DFT results

We ran r2SCAN+rVV10 on the band of the symmetric C-H stretch of CH3 bonded to C (3 modes per cell) at the reacting site after the step O-HfCl3* + tBuOH → O-HfCl2(OtBu)* + HCl (earlier: HfCl4 binds at O-H and loses Cl as HCl) on α-cristobalite SiO2(101) with 4.9 single silanols per nm² (1.6 nm² cell) (remark: the product may have lower forms) and found that its mean length of the stretching bonds is 1.094 Å and its Cartesian force constant between the bond's two atoms (along the bond) is 29.7 eV/Å².